| crystal | system | method | remark | result |
|---|---|---|---|---|
| Ni-site Co at the Σ11 symmetric tilt grain boundary with (113) boundary plane and [1-10] tilt axis in fluorite NiSi2 | substituting on the most compressed Ni site, one solute atom per 0.72 nm² | r2SCAN | not checked against measurements | segregation energy relative to a substitutional site in bulk NiSi2 (negative = favorable segregation) 0.23 eV |
| P substituting for Ni at the coincidence interface of Si-terminated NiSi2(111) with N-terminated TiN(111) | one solute atom per 0.88 nm², matched at 7:12 surface cells, rotated by 10.9°, TiN strained by -2.8% and -2.8% | r2SCAN | not checked against measurements; an idealized interface, with no sites tried inside the TiN | minimum segregation energy over all sites, relative to a substitutional site in bulk NiSi2 (negative if bound) -2.57 eV |